First-principles data

formula & symmetry & case & method & work function [eV] & experimental value \\
\hline
CaAu5Zn(110) surface & I-4m2 & top layer half a layer of Au, then CaAu2 & r2SCAN & 4.28 & - \\
SrCaPd2Sn4(100) surface & Amm2 & top layer Sn, then SrPd & r2SCAN & 4.08 & - \\
Ag3Zn5(110) surface & Cmmm & top layer half a layer of AgZn, then Ag & r2SCAN & 4.52 & - \\
La2NiRh2(110) surface & Cmce & top layer LaRh, then LaRh & r2SCAN & 2.75 & - \\
MnFeCuGe2(001) surface & Pmma & top layer Fe, then Ge & r2SCAN & 4.51 & - \\
UPdSn & P63/mmc & (0001) surface, ending in half a plane of U over PdSn & r2SCAN & 2.96 & - \\
CaNbO4(001) surface & P-1 & top layer 2 O, then Ca & r2SCAN & 7.82 & - \\
hexagonal WN(10-11) surface & P-6m2 & top layer N, then W & r2SCAN & 4.44 & WN (phase not stated): work function 5 eV (capacitor top electrode material) \\